Calculated properties

orthorhombic HgGeSe [Pmmn] by PBEsol -> nearest-neighbor distance averaged over all atoms 2.716 Å, lattice parameter a 3.734 Å, unit-cell edge length b 5.514 Å
Te2As2S, sheet, two layers, parallel, Te over S by HSE06+D3 -> lattice parameter a 3.869 Å, nearest-neighbor distance averaged over all atoms 2.734 Å, distance between the outermost atomic planes 16.02 Å, center-to-center interlayer distance 9.685 Å
scheelite-type BaWO4 by rSCAN -> calculated Eg 5.12 eV
orthorhombic Pd3Ag2Sb [Cmmm] by vdW-DF2 -> density of states N(E) averaged over approximately EF ± 0.4 eV 0.396 states/eV per atom